Simulation summary

- Y4TiSi2O9F6 (Cmcm, #63), neutral V_{Y}, site 8g at 0.13 0.21 0.25, Y-rich: r2SCAN meta-GGA formation enthalpy 15.04 eV
- LaNiGa2 (Cmmm, #65), neutral V_{La}, La-rich: r2SCAN meta-GGA formation enthalpy 4.12 eV
- V2CAs (P6_3/mmc, #194), neutral v_{C}, C-rich: r2SCAN meta-GGA formation enthalpy 1.94 eV
- Sr3NiRhO6 (R-3c, #167), neutral V_{O}, O-rich: r2SCAN+U formation enthalpy 3.03 eV
- Ag3AsO4 (P-43n), neutral Ag vacancy, Ag-rich: r2SCAN meta-GGA formation enthalpy 0.71 eV
- CaLaPt (F-43m), neutral La vacancy, La-rich: r2SCAN meta-GGA formation enthalpy 0.69 eV
- SrCaSi (Pnma, #62), neutral V_{Si}, Si-rich: r2SCAN meta-GGA formation enthalpy 2.64 eV
- half-Heusler YPtSb, neutral V_{Sb}, Sb-rich: r2SCAN meta-GGA (remark: ends as Pt on Sb's site beside a vacancy of Pt) formation enthalpy 3.47 eV
- half-Heusler MnAuSn, neutral V_{Sn}, Sn-rich: r2SCAN meta-GGA formation enthalpy 2.39 eV
- rock-salt MgSe (Fm-3m, #225), neutral V_{Se}, Se-rich: r2SCAN meta-GGA formation enthalpy 4.49 eV
- Ru4Si3 (Pnma, #62), neutral V_{Si}, site 4c at 0.15 0.25 0.97, Si-rich: r2SCAN meta-GGA formation enthalpy 2.13 eV
- Y3Ir2Ge3 (Cmcm), neutral Y vacancy, site 8f at 0 0.41 0.11, Y-rich: r2SCAN meta-GGA formation enthalpy 3.96 eV
- CdZnSe2 (P-4m2, #115), neutral V_{Cd}, Cd-rich: r2SCAN+rVV10 formation enthalpy 3.51 eV
- Ba6Sr2Mg (C2/m), neutral Ba vacancy, site 4i at 0.28 0 0.18, Ba-rich: r2SCAN meta-GGA formation enthalpy 1.65 eV
- rhombohedral perovskite LaNiO3, neutral V_{O}, O-rich: r2SCAN+U formation enthalpy 1.80 eV
- SnGe3O8 (Immm, #71), neutral V_{O}, site 8n at 0.27 0.2 0, O-rich: r2SCAN meta-GGA formation enthalpy 4.43 eV
- orthorhombic PbZrO3, neutral V_{O}, site 4e at 0 0 0.3, O-rich: r2SCAN meta-GGA formation enthalpy 5.17 eV
- Sr3Au2 (R-3, #148), neutral V_{Sr}, site 3a at 0 0 0, Sr-rich: r2SCAN meta-GGA formation enthalpy 0.72 eV
- Li6Zr6HCl18 (P1, #1), neutral V_{Li}, site 1a at 0.88 0.07 0.63, Li-rich: r2SCAN meta-GGA formation enthalpy 2.05 eV
- ScF3 (Pm-3m), neutral Sc vacancy, Sc-rich: r2SCAN meta-GGA formation enthalpy 20.57 eV
- LiH2C5O4 (P-1, #2), neutral V_{O}, site 2i at 0.3 0.58 0.34, O-rich: r2SCAN meta-GGA formation enthalpy 2.95 eV
- η-carbide-type Ti4Cu2O, neutral V_{O}, O-rich: r2SCAN meta-GGA formation enthalpy 6.35 eV
- Rb2BaCr2O8 (R-3m, #166), neutral V_{O}, site 6c at 0 0 0.33, O-rich: r2SCAN meta-GGA formation enthalpy 3.86 eV
- BaGe4O9 (P321, #150), neutral V_{O}, site 3f at 0.52 0 0.5, O-rich: r2SCAN meta-GGA formation enthalpy 3.58 eV
- CuAu-ordered InAlAs2 (P-4m2, #115), neutral V_{As}, As-rich: r2SCAN+rVV10 formation enthalpy 3.58 eV
- La2TiO5 (Pnma, #62), neutral V_{Ti}, Ti-rich: r2SCAN meta-GGA formation enthalpy 13.47 eV
- stannite-type Cu2HgGeS4, neutral V_{S}, S-rich: r2SCAN meta-GGA formation enthalpy 1.64 eV
- Ba2Y(CO3)2F3 (Pbcn), neutral Y vacancy, Y-rich: r2SCAN meta-GGA formation enthalpy 14.96 eV
- brownmillerite-type Ca2MnGaO5 (Ima2, #46), neutral V_{Ca}, Ca-rich: r2SCAN+U formation enthalpy 6.69 eV
- Sc7CBr12 (R3, #146), neutral V_{C}, C-rich: r2SCAN+rVV10 formation enthalpy 3.26 eV
- Nb14S5 (Pnma), neutral Nb vacancy, site 4c at 0.3 0.25 0.53, Nb-rich: r2SCAN meta-GGA formation enthalpy 0.53 eV
- Tb5Ru19P12 (P-62m, #189), neutral V_{Tb}, site 3g at 0.18 0 0.5, Tb-rich: r2SCAN meta-GGA formation enthalpy 4.30 eV